Computed values

Q: What does GGA-PBE give for ordered InCl0.5Br0.5 [P4/mmm]?
A: The hole mass (harmonic mean over directions) is 0.272 m_e.

Task: estimate the GGA-PBE result for In4GaAl3N8 [Cm] (+1% biaxial strain in the (001) plane).
Answer: hole mass (harmonic mean over directions) 0.404 m_e, energy relative to the unstrained cell 2.098 meV/atom and mean in-plane stress, positive in tension 2.628 GPa

Task: estimate the GGA-PBE result for ordered InP0.875As0.125 [Cm].
Answer: hole mass (harmonic mean over directions) 0.069 m_e

Q: What does RPBE give for Hf2N2S [P6_3/mmc] (-1.5% biaxial strain in the (0001) plane)?
A: The hole mass (harmonic mean over directions) is 0.437 m_e.

Q: What does LAK give for Sr2TiPbO6 [Fm-3m]?
A: The hole mass (harmonic mean over directions) is 1.215 m_e.

Task: estimate the GGA-PBE result for GaAl5P3As3 [Cm].
Answer: hole mass (harmonic mean over directions) 0.259 m_e

Task: estimate the GFN1-xTB (tight binding) result for ordered W0.75Mo0.25Se2 [Pmm2] (+1.5% biaxial strain in the (010) plane, other dimensions held).
Answer: hole mass (harmonic mean over directions) 0.702 m_e, energy relative to the unstrained cell 5.111 meV/atom and mean in-plane stress, positive in tension 2.756 GPa

Task: estimate the r2SCAN meta-GGA result for ordered Cd0.125Zn0.875O [Amm2].
Answer: hole mass (harmonic mean over directions) 0.451 m_e

Task: estimate the GGA-PBE result for YScGaN3 [P3m1] (-0.75% biaxial strain in the (0001) plane).
Answer: hole mass (harmonic mean over directions) 0.660 m_e, energy relative to the unstrained cell 1.847 meV/atom and mean in-plane stress, positive in tension -3.163 GPa

Q: What does GGA-PBEsol give for Pb2ZrHfO6 [Fm-3m] (remark: doubtful)?
A: The hole mass (harmonic mean over directions) is 0.708 m_e.

Task: estimate the PW91 result for ordered MgS0.75Te0.25 [Pm] (+2.25% uniaxial strain along [010]).
Answer: hole mass (harmonic mean over directions) 0.740 m_e

Task: estimate the r2SCAN meta-GGA result for CaTiO2S [P4/mmm] (remark: doubtful).
Answer: hole mass (harmonic mean over directions) 1.433 m_e

Q: What does r²SCAN+rVV10 give for magnesium metasilicate (MgSiO3) [R3c]?
A: The hole mass (harmonic mean over directions) is 1.775 m_e, the shear modulus (Hill average) is 158.2 GPa, the Young's modulus (Hill average) is 391.4 GPa, the elastic constant C11 is 505.2 GPa and the elastic constant C12 is 167.6 GPa.
In experiments on MgSiO3 (perovskite (GdFeO3 type), Pnma), the shear modulus is 184.2 GPa (Hill average). In experiments on MgSiO3 (phase not stated), the Young's modulus is 90 GPa (ceramic).

Task: estimate the RPBE result for Hf2ZrSnS8 [P-42m] (at 5 GPa) (remark: doubtful).
Answer: hole mass (harmonic mean over directions) 0.731 m_e

Task: estimate the GGA-PBEsol result for BaSr2Zr3O9 [P-3m1] (remark: doubtful).
Answer: hole mass (harmonic mean over directions) 1.226 m_e

Q: What does SCAN give for Ba2HfPbO6 [P4/mmm] (-0.75% biaxial strain in the (001) plane) (remark: doubtful)?
A: The hole mass (harmonic mean over directions) is 0.811 m_e.

Task: estimate the GGA-PBEsol result for ordered Mg0.25Zn0.75O [P3m1] (-2% uniaxial strain along [0001]).
Answer: hole mass (harmonic mean over directions) 0.619 m_e, energy relative to the unstrained cell 1.924 meV/atom and uniaxial stress, positive in tension -2.366 GPa

Q: What does r2SCAN meta-GGA give for BaSrHf2O6 [Imm2] (+3.38% shear strain between [100] and [010]) (remark: doubtful)?
A: The hole mass (harmonic mean over directions) is 2.365 m_e.

Q: What does GGA-PBE give for Li2SbNbO6 [P4/mmm] (remark: doubtful)?
A: The hole mass (harmonic mean over directions) is 1.701 m_e.

Q: What does GGA-PBE give for ordered Ge0.25Si0.75O2 [C2/m] (+1% biaxial strain in the (010) plane)?
A: The hole mass (harmonic mean over directions) is 1.355 m_e, the energy relative to the unstrained cell is 1.996 meV/atom and the mean in-plane stress, positive in tension is 3.839 GPa.

Task: estimate the GGA-PBE result for beta-zinc pyrovanadate (at 3 GPa) (remark: doubtful).
Answer: hole mass (harmonic mean over directions) 2.253 m_e

Task: estimate the GGA-PBEsol result for AlBN2 [R3m] (remark: doubtful).
Answer: hole mass (harmonic mean over directions) 0.697 m_e

Task: estimate the GGA-PBEsol result for Ca3HfZr2O9 [Cmmm] (remark: doubtful).
Answer: hole mass (harmonic mean over directions) 1.329 m_e

Q: What does DFT-LDA give for Ge2Bi2Te5 [Cm] (+2% biaxial strain in the (010) plane, other dimensions held) (remark: doubtful: the gap is so narrow that the bands may be inverted)?
A: The hole mass (harmonic mean over directions) is 0.245 m_e.